Computed values

cubic AlP, shear strain of +4.5% between the [110] and [001] directions by r2SCAN -> energy relative to the unstrained cell 8.683 meV/atom, shear stress 3.009 GPa
BaZnO2 in No. 63, biaxially strained by +1% in the (010) plane by r2SCAN -> energy relative to the unstrained cell 1.697 meV/atom, mean in-plane stress, positive in tension 1.721 GPa
BaPbLu4O8 in No. 38, biaxially strained by +3% in the (001) plane by r2SCAN -> energy relative to the unstrained cell 17.55 meV/atom, mean in-plane stress, positive in tension 6.140 GPa
In2Al2As3Sb in R3m, +1% uniaxial strain along [1-100] by r2SCAN -> energy relative to the unstrained cell 0.682 meV/atom, uniaxial stress, positive in tension 0.831 GPa
BaAg2SiS2Te2 in No. 5, biaxially strained by +2.4% in the (001) plane by PBEsol -> energy relative to the unstrained cell 3.603 meV/atom, mean in-plane stress, positive in tension 0.906 GPa
ZrSn2S2Se4 in No. 156, +2.4% [0001] uniaxial strain by LDA -> energy relative to the unstrained cell 0.941 meV/atom, uniaxial stress, positive in tension 0.692 GPa
zinc-blende CdS in F-43m, +4.5% shear strain between [110] and [001] by SCAN+rVV10 -> energy relative to the unstrained cell 4.332 meV/atom, shear stress 1.113 GPa
BeHg3S4 in No. 121, +1% biaxial strain in (001), no Poisson relaxation by PET-OMAD-S (machine-learned potential) -> energy relative to the unstrained cell 1.891 meV/atom, mean in-plane stress, positive in tension 1.361 GPa